Q: What does DFT-PBEsol give for a thin film exposing the (100) face of ZnCoIr2 (≈9 Å thick, Co → Fe substitution at the outermost Co sites) (remark: doubtful)?
A: The magnetic moment per atom is 0.31 Bohr magnetons per atom.